With PBEsol, we obtain for In2AlSb3 (Pmmn) an atomic volume of 26 Å³ per atom.

With r2SCAN, we obtain for the (10-11) surface of W6Ni7 (R-3m) (12.1 Å film) a specific surface energy of 3.3 J/m².

With HSE06, we obtain for a neutral Ag_Pd center in Ca4PdAg (P4/mmm) (24 atoms per supercell, pure elements as reference) (remark: doubtful: it includes the strain energy of another functional's geometry) a formation energy E_f of 1.5 eV.

Calculations on the (110) surface of Ti4WCo3 (P4/mmm) (10.7 Å film) with PBEsol yield a near-Fermi-level density of states (DOS, window half-width ≈ 0.2 eV) of 0.975 states/eV per atom.

With r2SCAN, we obtain for the (11-20) surface of CaIr2O6 (P-31m) (7.9 Å film) a max. atomic spin moment m_s of 0.625 Bohr magnetons.

With SevenNet-0 (machine-learned potential), we obtain for a Na_Zr center (14-fold site) in Zr3Pt5 (P4/mmm) (on 1 of 12 sublattice sites) an energy of substitution of 2.1 eV.

With HSE12s, we obtain for a Mo_Cu center in spinel GeCu2O4 (on 1 of 8 sublattice sites) a calculated max. energy gap near E_F of 0.993 eV, a calculated electronic gap between occupied and empty levels of 0.993 eV, a cell spin magnetic moment of 3 Bohr magnetons and a max. atomic spin moment m_s of 2.508 Bohr magnetons.

With r²SCAN+D3(BJ), we obtain for a sheet of HfZrV2S8 (C2/m) (2-layer) a cleavage energy of 0.4 J/m².

Calculations on AgInSeTe(010) surface (Cc) (4.4 Å thick layer) with WC (remark: doubtful: it includes the strain energy of another functional's geometry) yield a specific surface energy of 0.3 J/m².

Calculations on Mg4PtSi2 (R-3m) with PBEsol yield a near-Fermi-level density of states (DOS, window half-width ≈ 0.2 eV) of 0.370 states/eV per atom, an isotropic shear modulus μ (Hill approximation) of 35.23 GPa, a Young's modulus (Voigt–Reuss–Hill average) of 89.66 GPa, a C11 of 105.2 GPa, a C12 of 46.76 GPa and a C13 of 32.05 GPa.

With r2SCAN, we obtain for BaAuNiSn2 (P4/nmm) an atomic volume of 24 Å³ per atom.

Calculations on B substituting for O in O1-NiO2 (P-3m1) (1 in 18) with rev-vdW-DF2 yield a 589 nm reflectivity of 44.98 %, a 589 nm refractive index of 3.453, an extinction coefficient at 589 nm of 2.297, a 193 nm refractive index of 1.080 and an extinction coefficient at 193 nm of 1.303.

Calculations on the (010) surface of Ba5SnS6 (C2/m) (13.3 Å film) with HSE06 yield an IP of 3.4 eV.

With r²SCAN+D3(BJ)-ATM, we obtain for a neutral Pd_Ga center in Y2Pd2Ga (P4/mbm) (30-atom supercell) a near-Fermi-level density of states (DOS, window half-width ≈ 0.4 eV) of 0.528 states/eV per atom.

Calculations on Se substituting for O (site 1 of 4) in Zn2SiO4-V (Imma) (1 in 16) with r²SCAN50 yield a calculated max. energy gap near E_F of 5.786 eV and a calculated electronic gap between occupied and empty levels of 5.786 eV. Measurements on undoped Zn2SiO4 (willemite, R-3) find a band gap of 5.4 eV.

With PBEsol, we obtain for the (100) surface of HfPt2Cu (I4/mmm) (5.9 Å film) a work function φ of 4.7 eV.

Calculations on Y3AlN (Cmcm) with PBEsol yield a Debye temperature from elastic constants of 386.5 K.

Calculations on a neutral O_i center in LaAg2O4 (I41/a) (28 atoms per supercell, pure elements as reference) with r²SCAN+D3(BJ) yield a formation energy E_f of 3.6 eV.

With HSE06, we obtain for a neutral O vacancy (site 6 of 6) in Ca4SmB3O10 (Cm) (36-atom cell) (remark: doubtful) a calculated max. energy gap near E_F of 2.763 eV.

With r2SCAN, we obtain for an As_Al center (next to 3 C) in Al6C3N2 (R-3m) (on 1 of 18 sublattice sites) a lattice parameter a of 3.249 angstrom, a unit-cell edge length c of 40.26 angstrom, an average of the 3 shortest interatomic distances from the doping site of 1.877 angstrom and a volume change per atom of -0.428 %.

With PBEsol+D3(BJ), we obtain for ordered Ge0.9Si0.1 (I-4) a calculated max. energy gap near E_F of 0.309 eV and a calculated electronic gap between occupied and empty levels of 0.309 eV.

With PBEsol, we obtain for a neutral V_Zr center (site 2 of 2) in Zr2Ti2CrN5 (I4mm) (50-atom supercell) (remark: not the ground state) a near-Fermi-level density of states (DOS, window half-width ≈ 0.4 eV) of 0.358 states/eV per atom, a spin polarization P close to the Fermi level of 2.71 % and a max. atomic spin moment m_s of 2.249 Bohr magnetons.

With PBEsol, we obtain for K2Cu2SiC3 (I4mm) a hole effective mass (harmonic mean over directions) of 1.000 m₀, a max. Γ phonon freq. (computed cell) of 1945 1/cm and a ΔH_mix relative to KCuC2 (P4/mmm) and KCuSi2 (P4/mmm) of 143.7 meV/atom.

With r2SCAN, we obtain for V2Fe3Al (P4/mmm) a lowest ω_opt(Γ) (< 0 if imaginary) of 155.3 1/cm.

With LDA, we obtain for Li2TlI2Cl (I-42m) an electron band mass of 0.38 m₀.

With PBEsol+SOC, we obtain for a Ga_Sn center in MgCo2Sn (P4/mmm) (on 1 of 8 sublattice sites) a near-Fermi-level density of states (DOS, window half-width ≈ 0.4 eV) of 0.721 states/eV per atom, a cell spin magnetic moment of 1.431 Bohr magnetons, a max. atomic spin moment m_s of 0.114 Bohr magnetons and a magnitude of the largest atomic orbital magnetic moment of 0.002 Bohr magnetons.

With r2SCAN, we obtain for an I_S center (site 2 of 3) in γ-lithium thiophosphate (on 1 of 16 sublattice sites) an energy of substitution of 1.3 eV.

With PBEsol, we obtain for VRu2Ga (Fm-3m) an atomic volume of 13 Å³ per atom.

Calculations on the (11-20) surface of SrPb2Te3 (P-3m1) (11.5 Å film) with SOGGA yield an IP of 4.3 eV.

Calculations on Rh substituting for Pt in Pt2Sn3 (P63/mmc) (25% Rh) with PBEsol yield a near-Fermi-level density of states (DOS, window half-width ≈ 0.4 eV) of 0.329 states/eV per atom.

Calculations on TaHf2S4TeSe (Cm) with optB88-vdW yield a near-Fermi-level density of states (DOS, window half-width ≈ 0.4 eV) of 0.499 states/eV per atom and a ΔH_mix relative to TaHf2S4Se2 (Cm) and TaHf2S4Te2 (Cm) of 0.362 meV/atom.

Calculations on a neutral N vacancy in CaInN (P4/nmm) (24-atom cell) with HISS yield a near-Fermi-level density of states (DOS, window half-width ≈ 0.4 eV) of 0.096 states/eV per atom.